We ran DFT (PBEsol) on a (110)-oriented film of TiNiGe2 (titanium nickel germanide) (~10 Å thick, indexed on the ordered crystal's axes, outermost Ni replaced by Pt) and found that its density of states within about 0.2 eV of the Fermi level is 0.643 states/eV per atom. When the (110) surface of B2 RhAl (Pm-3m) (10.6 Å film) is calculated with optB88-vdW, the density of states within about 0.2 eV of the Fermi level is 0.373 states/eV per atom. We ran r2SCAN meta-GGA on a (10-10)-oriented film of niobium nitride (~10 Å thick, outermost Nb replaced by Mo) and found that its density of states within about 0.2 eV of the Fermi level is 0.245 states/eV per atom, its spin polarisation near the Fermi level is 18.51 % and its largest spin moment on one atom is 1.176 μB. We ran DFT (PBE) on a Cu3Au-type Ir3Ta(111) slab (4.5 Å thin film) and found that its density of states within about 0.2 eV of the Fermi level is 1.185 states/eV per atom. When intermetallic Mo3Al (#71) is calculated with DFT (PBE), the density of states within about 0.2 eV of the Fermi level is 0.742 states/eV per atom and the mean Fermi velocity is 3.836 10⁵ m/s. When SnGe (tin germanide) (#216) is calculated with DFT (PBEsol) (remark: doubtful), the density of states within about 0.2 eV of the Fermi level is 0.043 states/eV per atom. When a L12 Pt3Pd(111) slab (11.4 Å thin film) is calculated with LDA (VWN), the density of states within about 0.2 eV of the Fermi level is 2.018 states/eV per atom. When an intermetallic TiW3(010) slab (#65) (6.7 Å thin film) is calculated with DFT (PBEsol), the density of states within about 0.2 eV of the Fermi level is 1.127 states/eV per atom. When a cupric oxide(101) slab (#131) (5.0 Å thin film) is calculated with PBE+D3(BJ), the density of states within about 0.2 eV of the Fermi level is 0.589 states/eV per atom. We ran DFT-LDA on intermetallic Ti3Ag (#194) and found that its density of states within about 0.2 eV of the Fermi level is 1.666 states/eV per atom. When a silver(001) slab (12.4 Å thin film) is calculated with DFT (PBEsol), the density of states within about 0.2 eV of the Fermi level is 0.275 states/eV per atom. We ran rev-vdW-DF2 on a 2D slab of CdI2-type iron(II) bromide (5-layer slab) and found that its density of states within about 0.2 eV of the Fermi level is 0.939 states/eV per atom, its spin polarisation near the Fermi level is -100 % and its largest spin moment on one atom is 3.452 μB.